We ran r²SCAN on Sn5Sb6 (space group P4/nmm, tetragonal) and found that its spin polarization P of the electric current (P < 0 for minority spin) is 0.00 %, its minimum directional plasma frequency is 2.48 eV, its ωp (maximum over directions) is 8.50 eV, its resistivity × mean free path (ρλ) is 13.3 10⁻¹⁶ Ω m², its best-axis ρλ product is 9.4 10⁻¹⁶ Ω m² and its product of bulk resistivity and mean free path along the least favourable axis is 87.7 10⁻¹⁶ Ω m².

When ordered K0.5Li0.5C (space group P4/nmm, tetragonal) is calculated with a learned potential, harmonic, on a structure that the potential relaxed and DFT didn't, the MLIP-predicted lowest ω_opt(Γ) (< 0 if imaginary) is -48 1/cm, the ω_max(Γ) (MLIP, no LO-TO splitting) is 1873 1/cm, the lowest vibrational wavenumber among modes that double the unit cell (machine-learned force field, negative when imaginary) is -99 1/cm, the imaginary soft-mode frequency from an ML potential (most negative value, 0 if none) is -99 1/cm and the maximum phonon frequency (machine-learning potential) is 1874 1/cm.

When Cs2ZnSn (space group Cmcm, orthorhombic) is calculated with HSE06, the theoretical direct gap Eg^dir is 0.99 eV, the theoretical fundamental gap including spin–orbit effects is 0.99 eV, the ρ_calc is 4.14 g/cm³ and the signed distance to the hull of all other phases (positive above) is -20 meV/atom.

When Cs2PdC2 (space group P-3m1, trigonal) is calculated with r²SCAN, the bulk modulus B0 is 32 GPa.

When CuPdSe2Cl (space group Pnma, orthorhombic) (temperature: 600, bands: hse06, carriers: electrons, doping: 19) is calculated with phonons at Γ and the response to a field (r²SCAN+rVV10), the zero-frequency dielectric constant ε(0) given to AMSET is 16.8 and the effective polar phonon frequency in energy units is 19 meV.

We ran r²SCAN on lanthanum niobate (LaNbO4) (space group Cmc21, orthorhombic) and found that its net spin moment is 0.0 μB per atom.

When La2ThO4Te(001) surface (space group P4/mmm, tetragonal) is calculated with r²SCAN+rVV10, the surface energy σ is 0.9 J m-2.

When Y2Ag7O2IBr7Cl (space group I4mm, tetragonal) is calculated with r²SCAN, the net spin moment is 0.0 μB per atom.

We ran HSE06 on magnesium oxide (MgO) (space group Fm-3m, cubic) (temperature: 300, grain: 20) and found that its BTE-calculated κ_latt in the direction of easiest heat flow at room temperature (DFT-HSE06) is 54.43 W/mK, its isotopically pure mean κL at room temperature (HSE06, BTE) is 61.20 W/mK, its 4-phonon scattering normalised by total scattering for heat-transporting modes at room temperature (phonon Boltzmann equation, HSE06 hybrid DFT) is 10.0 %, its MFP below which phonons contribute 50% of κ_lat at room temperature (HSE06, BTE) is 42.0 nm, its a-axis lattice thermal conductivity at room temperature (BTE, HSE06) is 54.43 W/mK and its HSE06 phonon thermal conductivity in the b direction at room temperature from Boltzmann transport theory is 54.43 W/mK. Measurements on it find a thermal conductivity of 36 W/(m K) (approximate value).

We ran r²SCAN on Lu2Zr4O11 (space group Cm, monoclinic) and found that its net spin moment is 0.0 μB per atom.

When OsIr3Al4(211) surface (space group Im-3m, cubic) is calculated with r²SCAN, the E_vac − EF is 4.8 eV.

When ThPtSb3 (space group Pbcm, orthorhombic) is calculated with r²SCAN, the mean atomic volume is 26 Å^3/atom.

When Cu4CdZnSn2S8 (space group P-42m) is calculated with AMSET without the carriers' screening of phonons (r²SCAN's bands fitted to HSE06's, with spin-orbit coupling), the AMSET electron drift mobility at T = 600 K is 209 cm2/V·s, the AMSET-calculated power factor (PF) at 600 K, maximised over electron concentration is 7.7 μW/(cm K²), the AMSET-predicted Seebeck coefficient α at 600 K for 10¹⁹ cm⁻³ electron doping is -181 uV/K, the peak n-type ZT at 600 K with an assumed lattice thermal conductivity is 0.36, the μe (AMSET, 600 K, second-best axis) is 203 cm2/V·s and the intrinsic electron–polar-phonon scattering rate at 600 K is 38.7 per ps.

When Li2Sc2CO2 (space group R-3m) is calculated with r²SCAN (remark: without LO-TO splitting), the top zone-centre optical mode is 716 1/cm.

We ran r²SCAN on arsenic monoselenide (AsSe) (space group Cmcm, orthorhombic) and found that its width of the photon-energy interval showing hyperbolic behaviour is 1.01 eV, its CIE 1976 a,b chroma is 8, its perceptual lightness L* is 89, its red–green coordinate a* is 4, its CIELAB b* is 6 and its minimum plasma energy over polarizations is 5.31 eV.

When In2Se2S (space group P61, hexagonal) is calculated with r²SCAN, the electronic part of the relative permittivity at the r²SCAN level is 6.42.